With r²SCAN+rVV10, we obtain for an unsupported 6-cation-layer HfO2 (-111) slab cleaved from the monoclinic P21/c phase (bare, doped with 1 Y for Hf and 1 interstitial H per 44 Å² cell, dopants in the middle layers) (remark: not checked against measurements) a mean effective coordination number (ECoN) of Y of 6.7, an average bond length around yttrium of 2.247 angstrom, an average Bader charge on the yttrium atoms of 2.23 e, a shortest Y–H distance of 2.69 angstrom and a mean bond-vector change far from the dopant atoms of 0.01 angstrom.
With r²SCAN+rVV10, we obtain for a t-ZrO2 (101) slab in vacuum (P42/nmc, 6 cation layers) (indices based on a 3.6 × 3.6 × 5.2 Å unit cell, no adsorbates, 2 Y_Zr + 1 V_O per 45 Å² cell, dopants at the slab center) (remark: not checked against measurements; the doped film is only metastable) a mean effective coordination number (ECoN) of Y of 7.6, an average bond length around yttrium of 2.327 angstrom, an average Bader charge on the yttrium atoms of 2.26 e, a closest Y···Y contact distance of 3.58 angstrom, a closest Y-to-O-vacancy distance of 4.04 angstrom and a mean bond-vector change far from the dopant atoms of 0.12 angstrom.
Calculations on a free-standing (10-10) film of 8 cation layers cut from α (corundum, R-3c) Al2O3 (indexed on a 4.8 × 4.8 × 13.0 Å cell, 2×1 cell, bare, doped with 1 Y for Al per 123 Å² cell, dopants in the middle layers) with r²SCAN+rVV10 (remark: not checked against measurements) yield a mean effective coordination number (ECoN) of Y of 5.7, an average bond length around yttrium of 2.190 angstrom, an average Bader charge on the yttrium atoms of 2.19 e and a mean bond-vector change far from the dopant atoms of 0.03 angstrom.